DFT (r2SCAN) predicts that orthorhombic Pt₃Hf₂Sc in No. 59 has a CIELAB lightness L* of 73, a redness (a*) of -1, a CIELAB b* of 18 and a chroma (C*ab) of 18.
DFT (r2SCAN) predicts that monoclinic TaTi₂C₂ in No. 15 has a CIELAB lightness L* of 75, a redness (a*) of 1, a CIELAB b* of 6 and a chroma (C*ab) of 6.
DFT (r2SCAN) predicts that orthorhombic Pd₂NiCoAs₂ in No. 72 has a CIELAB lightness L* of 74, a redness (a*) of 1, a CIELAB b* of 2 and a chroma (C*ab) of 2.
DFT (r2SCAN) predicts that SmAg2Ge2 in I4/mmm has a CIELAB lightness L* of 74, a redness (a*) of 1, a CIELAB b* of 0.00 and a chroma (C*ab) of 1.
DFT (r2SCAN) gives orthorhombic SnWTa₁₄ in No. 65 a CIELAB lightness L* of 76, a redness (a*) of 2, a CIELAB b* of 4 and a chroma (C*ab) of 5.
DFT (r2SCAN) predicts that monoclinic In₅Ir₂Zr₄ in No. 10 has a CIELAB lightness L* of 78, a redness (a*) of 0.00, a CIELAB b* of 3 and a chroma (C*ab) of 3.
DFT (r2SCAN) gives rhombohedral AuIr₂Sc₄ in No. 166 a CIELAB lightness L* of 76, a redness (a*) of -5, a CIELAB b* of 12 and a chroma (C*ab) of 13.
DFT (r2SCAN) gives PtAg4Au3 in C2/m a CIELAB lightness L* of 83, a redness (a*) of 2, a CIELAB b* of 9 and a chroma (C*ab) of 9.
DFT (r2SCAN) gives tetragonal Rh₅TiSi in No. 123 a CIELAB lightness L* of 79, a redness (a*) of 0.00, a CIELAB b* of -9 and a chroma (C*ab) of 9.
r2SCAN+rVV10 gives La6BiSe5 in C2/m a CIELAB lightness L* of 53, a redness (a*) of -13, a CIELAB b* of -5 and a chroma (C*ab) of 14.
DFT (r2SCAN) gives triclinic AuPt₆B₃ in No. 1 a CIELAB lightness L* of 78, a redness (a*) of 1, a CIELAB b* of 3 and a chroma (C*ab) of 3.
DFT (r2SCAN) predicts that monoclinic IrMg₈Ge₂ in No. 12 has a CIELAB lightness L* of 81, a redness (a*) of 1, a CIELAB b* of -4 and a chroma (C*ab) of 4.
DFT (r2SCAN) predicts that rhombohedral IrCo₃Ti₄ in No. 166 has a CIELAB lightness L* of 76, a redness (a*) of -1, a CIELAB b* of -4 and a chroma (C*ab) of 4.
DFT (r2SCAN) predicts that monoclinic SnPt₂SrSb in No. 11 has a CIELAB lightness L* of 79, a redness (a*) of -2, a CIELAB b* of 18 and a chroma (C*ab) of 18.
DFT (r2SCAN) predicts that orthorhombic ZrSc₂N₂ in No. 71 has a CIELAB lightness L* of 72, a redness (a*) of 2, a CIELAB b* of 16 and a chroma (C*ab) of 16.
DFT (r2SCAN) predicts that La2Au3Zn6 in P-62m has a CIELAB lightness L* of 83, a redness (a*) of 3, a CIELAB b* of 4 and a chroma (C*ab) of 4.
DFT (r2SCAN) gives tetragonal Mg₂CaSr₃ in No. 123 a CIELAB lightness L* of 76, a redness (a*) of 4, a CIELAB b* of -6 and a chroma (C*ab) of 7.
DFT (r2SCAN) gives hexagonal ZnPtTi in No. 189 a CIELAB lightness L* of 79, a redness (a*) of 1, a CIELAB b* of 2 and a chroma (C*ab) of 3.
DFT (r2SCAN) gives monoclinic SnPt₉Sb₂ in No. 10 a CIELAB lightness L* of 82, a redness (a*) of -2, a CIELAB b* of 2 and a chroma (C*ab) of 3.
DFT (r2SCAN) predicts that monoclinic Ga₃InPd in No. 11 has a CIELAB lightness L* of 90, a redness (a*) of -1, a CIELAB b* of 0.00 and a chroma (C*ab) of 1.
DFT (r2SCAN) gives LaRuB4 in Pbam a CIELAB lightness L* of 72, a redness (a*) of -1, a CIELAB b* of 1 and a chroma (C*ab) of 1.
DFT (r2SCAN) predicts that hexagonal ZnMg₁₅ in No. 187 has a CIELAB lightness L* of 97, a redness (a*) of 0.00, a CIELAB b* of 0.00 and a chroma (C*ab) of 0.00.
r2SCAN+rVV10 gives monoclinic BiAuLa in No. 12 a CIELAB lightness L* of 77, a redness (a*) of 2, a CIELAB b* of 1 and a chroma (C*ab) of 3.
DFT (r2SCAN) predicts that orthorhombic CuNi₂Hf₃ in No. 65 has a CIELAB lightness L* of 72, a redness (a*) of 1, a CIELAB b* of 0.00 and a chroma (C*ab) of 1.